When cubic ordered Mg0.75Zn0.25O (Pm-3m, no. 221) is calculated with HSE06, the calculated least direct gap is 5.36 eV.
We ran HSE06 on GeSb2O6 (P312) and found that its calculated least direct gap is 3.24 eV.
We ran HSE06 on orthorhombic cesium cyanate (Ima2, no. 46) and found that its calculated least direct gap is 5.99 eV and its calculated band gap with spin-orbit coupling is 5.96 eV.
When Ra3Ba13O16 (Im-3m) is calculated with HSE06, the calculated least direct gap is 3.17 eV and the calculated band gap with spin-orbit coupling is 2.96 eV.
When triclinic Hg7MoAs6P6O (P1, no. 1) is calculated with HSE06, the calculated least direct gap is 0.82 eV.
When monoclinic Al2MgGeN4 (Pc, no. 7) is calculated with r2SCAN, the calculated least direct gap is 3.78 eV.
In the lab, Zr3N4 (cubic Th3P4 type, I-43d) shows a band gap of 1.6 eV (direct; spectroscopy combined with theory, soft X-ray spectroscopy). When Zr3N4 (I4132) is calculated with r2SCAN, the calculated least direct gap is 0.64 eV.
Experimentally, SrO (Fm-3m) has a smallest direct gap of 5.79 eV (NaCl type, single crystal, 2 K, direct gap at X point). When rock salt strontia is calculated with r2SCAN+rVV10, the calculated least direct gap is 3.82 eV.